DFT results

- melt-quenched amorphous InGaZnO4 (quench rate 270 K/ps), O atom (bonded to 3 In and 1 Zn; 2.56 Å from the defect) at an O vacancy holding two H (charge +2; as one H on metal and a hydroxyl; the missing O was bonded to 1 In, 1 Ga and 2 Zn; nearest metals Ga at 1.8 Å, Zn at 2.1 Å, In at 2.3 Å, Zn at 2.5 Å and Zn at 3.3 Å): LAK on r2SCAN geometries (remark: such values missed their lab check; a learned potential made the glass) ¹⁷O quadrupolar coupling constant C_Q 1.77 MHz